Within r2SCAN+rVV10, the etch step (*O)2Si(OH)2 + HF(g) → (*O)SiF(OH)2 + *OH (HF breaking the Si-O back bond) on amorphous SiO2 with an OH coverage of 4.1 nm⁻² (at a site where one Si atom starts bonded to O at 1.60, O at 1.63, O at 1.64, O at 1.64 Å, 1.45 nm² cell) (remark: not checked against measurements; one patch of a glass that a learned potential made; one site of one small amorphous model; the surface is metastable, as it has a lower form) is found to have an adsorption energy before reaction (negative if bound) of -0.70 eV.

The reaction Si-H* + AlMe2(OiPr) → Si-AlMe(OiPr)* + CH4 (ligand exchange on a hydrogen-ended surface) on Si(100)-(2×1):H, one H per surface dimer atom (1.18 nm² cell) was studied in RPBE//r2SCAN+rVV10 (remark: not checked against measurements), where its adsorption energy before reaction (negative if bound) equals 0.44 eV, its ΔE_rxn from the separated reactants to the separated products equals -0.33 eV, its reaction energy excluding product desorption (separated reactants to adsorbed products) equals -0.14 eV and its desorption energy of the gaseous product equals -0.20 eV.